First-principles data

| Formula | Symmetry | Theory | Wavelength of the reflectance dip [nm] | Reflectance at the dip [%] |
|---|---|---|---|---|
| ZnTa4SiC2 | P-6m2 | r2SCAN meta-GGA | 400 | 42 |
| AlLa7 | Fm-3m | r2SCAN meta-GGA | 690 | 71 |
| SrCu6As4 | I4/mmm | r2SCAN meta-GGA | 530 | 32 |
| PtPd2Mg3Sc3 | P-62m | r2SCAN meta-GGA | 390 | 35 |
| ScMgB | R-3m | r2SCAN meta-GGA | 730 | 57 |
| AgZnAl2 | C2/m | r2SCAN meta-GGA | 530 | 74 |
| LaNiC | P42/mmc | r2SCAN meta-GGA | 600 | 41 |
| In3Au2Ba3 | Cmcm | r2SCAN meta-GGA | 510 | 43 |
| Al8PdHf2 | P4/mmm | r2SCAN meta-GGA | 560 | 51 |
| Zn2Ca2BaGe2 | R-3m | r2SCAN meta-GGA | 660 | 38 |
| RuMnCrGe | F-43m | r2SCAN meta-GGA | 460 | 44 |
| Ba2PdSi3 | Fmmm | r2SCAN meta-GGA | 520 | 29 |